DFT results

Formula, Space group, Functional, Remark, Result
Ge₃Sc₂Y₃, P6₃/mcm, r²SCAN, the magnetic order is undecided, largest atomic moment 0.15 μB; magnetisation 0.04 T; size of the spin polarisation at Fermi level 19 %; lead of parallel spins over the best other order 3 meV per magnetic atom
Ca2TaMoO6, P21/c, r²SCAN, -, largest atomic moment 1.57 μB; magnetisation 0.00 T; lead of parallel spins over the best other order -41 meV per magnetic atom
Mn3As, Cmcm, r²SCAN, -, largest atomic moment 3.93 μB; magnetisation 0.00 T; size of the spin polarisation at Fermi level 0.00 %
Fe2Pt5, C2/c, r²SCAN, -, largest atomic moment 3.44 μB; magnetisation 0.96 T; size of the spin polarisation at Fermi level 57 %; lead of parallel spins over the best other order 52 meV per magnetic atom
GeY₂, Pnma, r2SCAN+rVV10, -, largest atomic moment 0.40 μB; magnetisation 0.28 T; size of the spin polarisation at Fermi level 7 %; lead of parallel spins over the best other order 20 meV per magnetic atom
Pd₇Zn, Fm-3m, r²SCAN, the magnetic order is undecided, largest atomic moment 0.17 μB; magnetisation 0.11 T; size of the spin polarisation at Fermi level 31 %; lead of parallel spins over the best other order 1 meV per magnetic atom
Fe3Al8, C2/c, r2SCAN+rVV10, -, largest atomic moment 1.13 μB; magnetisation 0.00 T; size of the spin polarisation at Fermi level 0.00 %; lead of parallel spins over the best other order -26 meV per magnetic atom
FeNi₄S₄, P4mm, r²SCAN, -, largest atomic moment 3.02 μB; magnetisation 0.00 T; size of the spin polarisation at Fermi level 0.00 %; lead of parallel spins over the best other order -11 meV per magnetic atom